We ran PBEsol ΔSCF on r2SCAN+rVV10 geometries on a surface Ru atom (bonded to 6 Al and 4 Ru, and to S of the adsorbate; 0.1 Å above the adsorbate-free surface's top heavy atom; one of 2 alike) beside intact adsorbed EtSH on clean RuAl(110) (surface coverage 1.00 nm⁻²) (remark: its lab check passed, but had no case like this; at best metastable, as a reacted form is lower) and found that its XPS chemical shift of Ru 3d5/2 from the substrate component is 0.20 eV.